Simulation summary

crystal; space group; system; method; result
nickel disilicide; Fm-3m, No. 225; Os(i) migration; DFT-r2SCAN; "Bader atomic charge of osmium in the transition-state configuration -1.62 e; magnetic moment of Os at the transition state 0 Bohr magnetons; saddle-point relaxation volume 18.7 Å³; minimum Os-Si distance at the transition state 2.25 Å; minimum Os-Ni distance at the transition state 2.49 Å"
rhodium silicide; Pnma, No. 62; Os diffusion via vacancies, substitutional on the Rh site, paired with a Rh vacancy, b < a < c setting; DFT-r2SCAN; "Bader charge of Os in the lowest-energy configuration -1.26 e; Os magnetic moment in the lowest-energy configuration 0 Bohr magnetons; defect-induced volume change upon relaxation, lowest-energy state -3.2 Å³; d_min(Os-Si) in the lowest-energy configuration 2.40 Å; d_min(Os-Rh) in the lowest-energy configuration 2.93 Å"
cobalt disilicide; Fm-3m, No. 225; Os diffusion via vacancies, occupying the Co lattice site, associated with a missing Co atom; DFT-r2SCAN; "Bader atomic charge of osmium in the transition-state configuration -2.11 e; magnetic moment of Os at the transition state 0 Bohr magnetons; saddle-point relaxation volume 10.8 Å³; minimum Os-Si distance at the transition state 2.37 Å; minimum Os-Co distance at the transition state 2.73 Å"
AlIr; Pm-3m, No. 221; Os(Al) center; DFT-r2SCAN; "partial charge on osmium from Bader analysis -0.20 e; Os magnetic moment 0 Bohr magnetons; V_rel 4.3 Å³; nearest Os–Ir separation 2.65 Å; nearest Os–Al separation 2.94 Å"
titanium monosilicide; Pnma, No. 62; Os(i) migration, cell edges ordered b < c < a; DFT-r2SCAN; "Bader charge of Os in the lowest-energy configuration -1.97 e; Os magnetic moment in the lowest-energy configuration 0 Bohr magnetons; defect-induced volume change upon relaxation, lowest-energy state 25.2 Å³; d_min(Os-Si) in the lowest-energy configuration 2.32 Å; d_min(Os-Ti) in the lowest-energy configuration 2.38 Å"
ditungsten carbide; P-31m, No. 162; Os(C) center, most stable of the symmetry-inequivalent sites; DFT-r2SCAN; "partial charge on osmium from Bader analysis -1.11 e; Os magnetic moment 0 Bohr magnetons; V_rel 14.6 Å³; nearest Os–W separation 2.33 Å"